DFT results

We ran DFT (PBE) on As (Pm-3m, cubic) and found that its bulk modulus K is 80 GPa. Experiment gives As (R-3m) a bulk modulus of 59 GPa. When 1T-TiSe2 (-1.6% (0001) biaxial strain) is calculated with DFT-LDA, the N(E) within ~0.2 eV of EF is 0.337 states/eV per atom, the average Fermi velocity is 4.547 10⁵ m/s, the total energy per atom referenced to zero strain is 4.810 meV atom⁻¹ and the direction-averaged in-plane stress σip (positive for tension) is -2.421 GPa. When Ag3TaSb2O9 (P-3m1, trigonal) (lattice parameters set to Na3TaSb2O9 values) is calculated with PBE0@PBE, the theoretical energy band gap is 3.95 eV. We ran MACE-MPA-0 (machine-learned potential) on Ba3SrO2I4 (Cm) (-3.6% uniaxial strain along [010]) and found that its total energy per atom referenced to zero strain is 5.720 meV atom⁻¹ and its σ (uniaxial, tension positive) is -1.362 GPa.